Calculated properties

Calculations on HfCl4 adsorbed on a full inhibitor layer of butanoic acid (bound by nPrCOOH + OH* → C4H7O2* + H2O; 3.4 per nm²), less one molecule per cell, on amorphous SiO₂ surface with an OH density of 4.1 nm⁻² (1.45 nm² cell) with transition-state theory on HSE06-D3(BJ)//r²SCAN+rVV10 (remark: not checked against measurements; one patch of a glass that a learned potential made; the slab has a lower form; with estimated vibrations) yield an activation energy of non-dissociative desorption at 250 °C (Arrhenius) of 1.80 eV, a common logarithm of k_des in s⁻¹ for the molecularly adsorbed species leaving intact at 150 °C of -3.4, a common logarithm of k_des in s⁻¹ for the molecularly adsorbed species leaving intact at 250 °C of 0.7 and a common logarithm of k_des in s⁻¹ for the molecularly adsorbed species leaving intact at 350 °C of 3.5.
With transition-state theory on optB88-vdW//r²SCAN+rVV10, we obtain for dichlorobis(cyclopentadienyl)hafnium adsorbed on a full inhibitor layer of acetic acid (bound by AcOH + NH2* → C2H3O2* + NH3; 4.3 per nm²) on a-Si₃N₄ slab terminated by NH₂ (4.3 nm⁻²) and NH (4.3 nm⁻²) (1.16 nm² cell) (remark: not checked against measurements; one patch of a glass that a learned potential made; the slab has a lower form; with estimated vibrations) an activation energy of non-dissociative desorption at 250 °C (Arrhenius) of 1.01 eV, a common logarithm of k_des in s⁻¹ for the molecularly adsorbed species leaving intact at 150 °C of 5.6, a common logarithm of k_des in s⁻¹ for the molecularly adsorbed species leaving intact at 250 °C of 7.9 and a common logarithm of k_des in s⁻¹ for the molecularly adsorbed species leaving intact at 350 °C of 9.5.